| Compound | Symmetry | System | Functional | Calculated band gap [eV] |
|---|---|---|---|---|
| Al3NiS6 | R-3 | on the lattice of V3NiS6 | r2SCAN | 0.00 |
| Sc2NbB6 | P6/mmm | +5.4% shear strain between [11-20] and [1-100] | HSE06 | 0.00 |